First-principles data

Crystal; Space group; Case; Method; Remark; Result
Nb4Mn3Fe; No. 229; (110) surface plane; DFT-r2SCAN; -; E_surf 2.31 J m-2
Eu3GaO; Pm-3m; -; DFT-r2SCAN; the magnetic order is undecided; net magnetization 4.29 μB per atom